First-principles data

r2SCAN+rVV10 gives C4H12Cl4Se2Te in P2_1/c, No. 14 an effective electron mass in the b direction of 0.74 m₀, an effective mass of conduction electrons along a direction inclined 16° to the reciprocal lattice vector a* of 0.83 m₀ and an electron effective mass along a direction 16° from [001] of 28 m₀.

r²SCAN gives Cu2NiInS4 in I-42m a 5p-projected electron count per In site in the occupied bands of 1.5, a 3p-projected electron count per S site in the occupied bands of 4.8 and a centroid of the occupied S 3p PDOS (E_F = 0) of -3.85 eV.